Simulation summary

ordered Cs0.5Rb0.5LuO2 (space group Pnma)
functional: a fit to the RPA's screening (on r²SCAN's bands)
inverse screening length: 1.38 Å⁻¹